Computed values

r²SCAN+rVV10 gives an O atom (bonded to H and C; accepting an H bond from O, donating 2 H bonds to O) of intact adsorbed acetylacetone (enol) on hydroxyl-terminated monoclinic HfO2 (-111) (terminal OH: 2.3 nm⁻², bridging OH: 2.3 nm⁻², H2O: 2.3 nm⁻²) (coverage 0.76 per nm²) (remark: at best metastable, as a reacted form is lower) an O–H bond length of 1.00 Å, an O–C bond length of 1.32 Å, a H···A contact length of the accepted hydrogen bond (D = O) of 1.90 Å, a shortest H···acceptor distance for H-bonds donated to O of 1.77 Å and a z coordinate relative to the highest non-hydrogen atom of the slab without adsorbate of 1.5 Å.